DFT results

Crystal  Symmetry  System  Functional  DOS near EF (about ±0.2 eV) [states/eV per atom]
rhombohedral AlCZr₂(112̄0) surface  #166  6.6 Å film  DFT-PBEsol  0.808
hexagonal GaTiZn(112̄0) surface  #187  12.5 Å film  DFT-PBEsol  0.585